Computed values

Task: estimate the r2SCAN result for YFeSi₂ in P2₁/m, no. 11.
Answer: K_0 103 GPa

Task: estimate the r2SCAN result for Zr₂SnN in P6₃/mmc, no. 194.
Answer: K_0 148 GPa

Q: What does r2SCAN give for ilmenite-type ZnGeO3 in R-3?
A: The K_0 is 196 GPa.

Q: What does r2SCAN give for TmCoB in P4/nmm?
A: The K_0 is 100 GPa.

Q: What does r²SCAN+rVV10 give for SiSe in Pnma, no. 62?
A: The K_0 is 22 GPa.

Task: estimate the r2SCAN result for DyAgSi in P-62m, no. 189.
Answer: K_0 97 GPa

Task: estimate the r2SCAN result for NiSbO4 in I41md.
Answer: K_0 196 GPa

Q: What does r2SCAN give for alpha-MoSi₂ in I4/mmm, no. 139?
A: The K_0 is 220 GPa.
In the lab, it shows a bulk modulus of 188.7 GPa (tetragonal, 298 K, about 95% dense, 5.966 g/cc).

Task: estimate the r2SCAN result for LaCu₅Sn in Pnma, no. 62.
Answer: K_0 107 GPa

Q: What does r²SCAN+rVV10 give for Ba₃In₄Bi₄ in C2/m, no. 12?
A: The K_0 is 34 GPa.

Task: estimate the r2SCAN result for ThW2SiC in Cmcm.
Answer: K_0 210 GPa

Q: What does PBEsol give for FeGe2 in I4/mcm?
A: The K_0 is 149 GPa.